ULuO4 (P4/mmm) by r2SCAN (remark: the magnetic order is undecided) → highest magnetic moment on any atom 0.96 μB, μ_0M_s 0.16 T, magnetic energy difference ΔE = E_other − EFM (lowest-energy other order) 0.0 meV per magnetic atom
MgSrGe (Pnma), elements: metals by r2SCAN → energy cost of the most favourable interchange of two atoms of different species 1.61 eV
PbW12V (I4/mmm) by r2SCAN → net magnetic moment μ 0.0 Bohr magnetons per atom
CuPb3SiSe4Br3 (P63), (10-10) surface plane by r2SCAN → ionization potential 5.6 eV
TlPt (P6/mmm) by r²SCAN+rVV10 → net magnetic moment μ 0.0 Bohr magnetons per atom
WAl2N4 (R-3) by r²SCAN+rVV10 → V/N 13 Å^3/atom
Ni6Ru2Al7Si2 (P-3m1) by r2SCAN → mass density 6.28 g/cm3, cohesion energy 5.03 eV/atom, N(EF) 0.413 per eV per atom
Ta4ReN3 (Amm2) by r2SCAN → ΔEf -1.0 eV/atom